Simulation summary

formula & case & functional & remark & result \\
\hline
H-terminated Si(111) (one H per surface Si atom) & band of the rock of CH3 bonded to N (mixed with the rock of CH3 bonded to C; the lower in wavenumber of 2 such; 6 modes per cell) at the reacting site after the step Si-H* + Hf(NEtMe)4 → Si-Hf(NEtMe)3* + HNEtMe, 1.2 nm² cell & r2SCAN+rVV10 & the product may have lower forms & intensity-weighted average harmonic wavenumber 1110 cm⁻¹; harmonic wavenumber after deuteration (H → D) 892 cm⁻¹ \\
α-cristobalite SiO$_2$(101) surface with 4.9 single silanol groups per nm² & band of the Si-O stretch of OH bonded to Si (mixed with the motion of the slab's own bonds; one mode per cell) at the reacting site after the step O-H* + InMe3 → O-InMe2* + CH4, 1.6 nm² cell & rev-vdW-DF2 & such values missed their lab check in r2SCAN+rVV10; the product may have lower forms & harmonic vibrational frequency 894 cm⁻¹ \\